First-principles data

With LAK on r²SCAN geometries, we obtain for an In atom (bonded to 5 O; to 6 O without the defect; 2.58 Å from the defect) at an O vacancy (charge 0; the missing O was bonded to 3 In and 1 Ga; nearest metals In at 1.7 Å, Ga at 1.8 Å, In at 2.2 Å, In at 2.6 Å and Ga at 3.0 Å) in amorphous In-Ga oxide (In:Ga = 1:1) (remark: such values missed their lab check, which had only other elements; a learned potential made the glass) an indium-115 quadrupolar coupling C_Q of 171 MHz.